Simulation summary

Formula  Space group  measured  Theory  Result
PdPo  P63/mmc  -  r2SCAN, quasi-harmonic to first order  direction-averaged linear expansion coefficient αL(300 K) computed with the r2SCAN functional 14.1 ×10⁻⁶ K⁻¹; mean linear CTE (300–1000 K, r2SCAN) 14.4 ×10⁻⁶ K⁻¹; r2SCAN Grüneisen parameter γ at 300 K 2.29; r2SCAN thermal pressure coefficient at 300 K 4.01 MPa/K
CrZrV2O6  R3, no. 146  -  r2SCAN, quasi-harmonic to first order  direction-averaged linear expansion coefficient αL(300 K) computed with the r2SCAN functional 5.0 ×10⁻⁶ K⁻¹; mean linear CTE (300–1000 K, r2SCAN) 6.5 ×10⁻⁶ K⁻¹; r2SCAN Grüneisen parameter γ at 300 K 1.03; r2SCAN thermal pressure coefficient at 300 K 3.02 MPa/K
β-iron monoboride  -  linear thermal expansion coefficient 9.5 10⁻⁶/K (approximate, up to about 100 C)  r2SCAN, quasi-harmonic to first order  direction-averaged linear expansion coefficient αL(300 K) computed with the r2SCAN functional 7.4 ×10⁻⁶ K⁻¹; mean linear CTE (300–1000 K, r2SCAN) 8.9 ×10⁻⁶ K⁻¹; r2SCAN Grüneisen parameter γ at 300 K 1.37; r2SCAN thermal pressure coefficient at 300 K 5.07 MPa/K
V2CrGa  F-43m, no. 216  -  r2SCAN, quasi-harmonic to first order  direction-averaged linear expansion coefficient αL(300 K) computed with the r2SCAN functional 10.8 ×10⁻⁶ K⁻¹; mean linear CTE (300–1000 K, r2SCAN) 10.8 ×10⁻⁶ K⁻¹; r2SCAN Grüneisen parameter γ at 300 K 1.30; r2SCAN thermal pressure coefficient at 300 K 3.61 MPa/K
Al2GeTe  I-42d, no. 122  -  r2SCAN+rVV10, quasi-harmonic to first order  direction-averaged linear expansion coefficient αL(300 K) computed with the r2SCAN functional 5.9 ×10⁻⁶ K⁻¹; mean linear CTE (300–1000 K, r2SCAN) 6.7 ×10⁻⁶ K⁻¹; r2SCAN Grüneisen parameter γ at 300 K 0.71; r2SCAN thermal pressure coefficient at 300 K 1.01 MPa/K; linear thermal expansion coefficient along the a axis at 300 K (r2SCAN) 6.5 ×10⁻⁶ K⁻¹; r2SCAN lattice thermal expansion coefficient (1/b)(db/dT) at 300 K 6.5 ×10⁻⁶ K⁻¹
wolframite indium tantalate  -  -  r2SCAN, quasi-harmonic to first order  direction-averaged linear expansion coefficient αL(300 K) computed with the r2SCAN functional 4.0 ×10⁻⁶ K⁻¹; mean linear CTE (300–1000 K, r2SCAN) 5.2 ×10⁻⁶ K⁻¹; r2SCAN Grüneisen parameter γ at 300 K 0.87; r2SCAN thermal pressure coefficient at 300 K 2.24 MPa/K
Hf3ZrNb2Al2  Pmmm, no. 47  -  r2SCAN, quasi-harmonic to first order  direction-averaged linear expansion coefficient αL(300 K) computed with the r2SCAN functional 5.4 ×10⁻⁶ K⁻¹; mean linear CTE (300–1000 K, r2SCAN) 5.6 ×10⁻⁶ K⁻¹; r2SCAN Grüneisen parameter γ at 300 K 0.96; r2SCAN thermal pressure coefficient at 300 K 1.97 MPa/K
WRe8C  Pmn2_1, no. 31  -  r2SCAN, quasi-harmonic to first order  direction-averaged linear expansion coefficient αL(300 K) computed with the r2SCAN functional 5.6 ×10⁻⁶ K⁻¹; mean linear CTE (300–1000 K, r2SCAN) 5.9 ×10⁻⁶ K⁻¹; r2SCAN Grüneisen parameter γ at 300 K 2.31; r2SCAN thermal pressure coefficient at 300 K 6.37 MPa/K
Hf2ZrO3  P-62m, no. 189  -  r2SCAN, quasi-harmonic to first order  direction-averaged linear expansion coefficient αL(300 K) computed with the r2SCAN functional 6.7 ×10⁻⁶ K⁻¹; mean linear CTE (300–1000 K, r2SCAN) 7.9 ×10⁻⁶ K⁻¹; r2SCAN Grüneisen parameter γ at 300 K 1.64; r2SCAN thermal pressure coefficient at 300 K 4.37 MPa/K; linear thermal expansion coefficient along the a axis at 300 K (r2SCAN) 5.3 ×10⁻⁶ K⁻¹; r2SCAN lattice thermal expansion coefficient (1/b)(db/dT) at 300 K 5.3 ×10⁻⁶ K⁻¹
YTa3O9  P21/m  -  r2SCAN, quasi-harmonic to first order  direction-averaged linear expansion coefficient αL(300 K) computed with the r2SCAN functional 6.2 ×10⁻⁶ K⁻¹; mean linear CTE (300–1000 K, r2SCAN) 7.4 ×10⁻⁶ K⁻¹; r2SCAN Grüneisen parameter γ at 300 K 1.08; r2SCAN thermal pressure coefficient at 300 K 2.72 MPa/K
CaB2C16  Cm, no. 8  -  r2SCAN, quasi-harmonic to first order  direction-averaged linear expansion coefficient αL(300 K) computed with the r2SCAN functional 1.7 ×10⁻⁶ K⁻¹; mean linear CTE (300–1000 K, r2SCAN) 3.4 ×10⁻⁶ K⁻¹; r2SCAN Grüneisen parameter γ at 300 K 0.12; r2SCAN thermal pressure coefficient at 300 K 0.16 MPa/K
ScVCrSn  F-43m, no. 216  -  r2SCAN, quasi-harmonic to first order  direction-averaged linear expansion coefficient αL(300 K) computed with the r2SCAN functional 11.8 ×10⁻⁶ K⁻¹; mean linear CTE (300–1000 K, r2SCAN) 12.3 ×10⁻⁶ K⁻¹; r2SCAN Grüneisen parameter γ at 300 K 1.54; r2SCAN thermal pressure coefficient at 300 K 3.28 MPa/K
YCoC  P4_2/mmc, no. 131  -  r2SCAN, quasi-harmonic to first order  direction-averaged linear expansion coefficient αL(300 K) computed with the r2SCAN functional 5.7 ×10⁻⁶ K⁻¹; mean linear CTE (300–1000 K, r2SCAN) 6.7 ×10⁻⁶ K⁻¹; r2SCAN Grüneisen parameter γ at 300 K 1.01; r2SCAN thermal pressure coefficient at 300 K 2.23 MPa/K
Ni3P2  C2/m, no. 12  -  r2SCAN, quasi-harmonic to first order  direction-averaged linear expansion coefficient αL(300 K) computed with the r2SCAN functional 13.6 ×10⁻⁶ K⁻¹; mean linear CTE (300–1000 K, r2SCAN) 14.7 ×10⁻⁶ K⁻¹; r2SCAN Grüneisen parameter γ at 300 K 2.08; r2SCAN thermal pressure coefficient at 300 K 6.62 MPa/K
BeZn2GeP2Se2  P-4m2, no. 115  -  r2SCAN, quasi-harmonic to first order  direction-averaged linear expansion coefficient αL(300 K) computed with the r2SCAN functional 7.2 ×10⁻⁶ K⁻¹; mean linear CTE (300–1000 K, r2SCAN) 8.2 ×10⁻⁶ K⁻¹; r2SCAN Grüneisen parameter γ at 300 K 0.91; r2SCAN thermal pressure coefficient at 300 K 1.66 MPa/K
NiZn2  Pnma  -  r2SCAN, quasi-harmonic to first order  direction-averaged linear expansion coefficient αL(300 K) computed with the r2SCAN functional 16.5 ×10⁻⁶ K⁻¹; mean linear CTE (300–1000 K, r2SCAN) 17.2 ×10⁻⁶ K⁻¹; r2SCAN Grüneisen parameter γ at 300 K 2.11; r2SCAN thermal pressure coefficient at 300 K 6.80 MPa/K
Y2HfO5  Cmcm, no. 63  -  r2SCAN, quasi-harmonic to first order  direction-averaged linear expansion coefficient αL(300 K) computed with the r2SCAN functional 4.2 ×10⁻⁶ K⁻¹; mean linear CTE (300–1000 K, r2SCAN) 5.3 ×10⁻⁶ K⁻¹; r2SCAN Grüneisen parameter γ at 300 K 0.90; r2SCAN thermal pressure coefficient at 300 K 1.89 MPa/K
Zn3BeSi2O8  R3, no. 146  -  r2SCAN, quasi-harmonic to first order  direction-averaged linear expansion coefficient αL(300 K) computed with the r2SCAN functional 1.9 ×10⁻⁶ K⁻¹; mean linear CTE (300–1000 K, r2SCAN) 3.6 ×10⁻⁶ K⁻¹; r2SCAN Grüneisen parameter γ at 300 K 0.34; r2SCAN thermal pressure coefficient at 300 K 0.83 MPa/K; linear thermal expansion coefficient along the a axis at 300 K (r2SCAN) 1.1 ×10⁻⁶ K⁻¹; r2SCAN lattice thermal expansion coefficient (1/b)(db/dT) at 300 K 1.1 ×10⁻⁶ K⁻¹
CrTiN2  R-3m, no. 166  -  r2SCAN, quasi-harmonic to first order  direction-averaged linear expansion coefficient αL(300 K) computed with the r2SCAN functional 6.4 ×10⁻⁶ K⁻¹; mean linear CTE (300–1000 K, r2SCAN) 8.1 ×10⁻⁶ K⁻¹; r2SCAN Grüneisen parameter γ at 300 K 1.55; r2SCAN thermal pressure coefficient at 300 K 5.20 MPa/K
Y4Ga2O9  P21/c  -  r2SCAN, quasi-harmonic to first order  direction-averaged linear expansion coefficient αL(300 K) computed with the r2SCAN functional 6.3 ×10⁻⁶ K⁻¹; mean linear CTE (300–1000 K, r2SCAN) 7.5 ×10⁻⁶ K⁻¹; r2SCAN Grüneisen parameter γ at 300 K 1.09; r2SCAN thermal pressure coefficient at 300 K 2.53 MPa/K
EuZnIn  Pnma, no. 62  -  r2SCAN, quasi-harmonic to first order  direction-averaged linear expansion coefficient αL(300 K) computed with the r2SCAN functional 18.5 ×10⁻⁶ K⁻¹; r2SCAN Grüneisen parameter γ at 300 K 1.54; r2SCAN thermal pressure coefficient at 300 K 2.56 MPa/K
lanthanum tantalate  C2/c, no. 15  LaTaO4 (layered perovskite): linear thermal expansion coefficient 5.33 10⁻⁶/K (dilatometry)  r2SCAN, quasi-harmonic to first order  direction-averaged linear expansion coefficient αL(300 K) computed with the r2SCAN functional 10.5 ×10⁻⁶ K⁻¹; r2SCAN Grüneisen parameter γ at 300 K 1.73; r2SCAN thermal pressure coefficient at 300 K 4.03 MPa/K; linear thermal expansion coefficient along the a axis at 300 K (r2SCAN) -2.4 ×10⁻⁶ K⁻¹; r2SCAN lattice thermal expansion coefficient (1/b)(db/dT) at 300 K 15.6 ×10⁻⁶ K⁻¹; thermal expansion coefficient along the c axis at 300 K calculated with r2SCAN 15.2 ×10⁻⁶ K⁻¹
YThB5  P2_1/c, no. 14  -  r2SCAN, quasi-harmonic to first order  direction-averaged linear expansion coefficient αL(300 K) computed with the r2SCAN functional 5.3 ×10⁻⁶ K⁻¹; mean linear CTE (300–1000 K, r2SCAN) 7.1 ×10⁻⁶ K⁻¹; r2SCAN Grüneisen parameter γ at 300 K 1.07; r2SCAN thermal pressure coefficient at 300 K 2.19 MPa/K
Li4ZnP2  R3m, no. 160  -  r2SCAN+rVV10, quasi-harmonic to first order  direction-averaged linear expansion coefficient αL(300 K) computed with the r2SCAN functional 26.4 ×10⁻⁶ K⁻¹; r2SCAN Grüneisen parameter γ at 300 K 1.67; r2SCAN thermal pressure coefficient at 300 K 4.11 MPa/K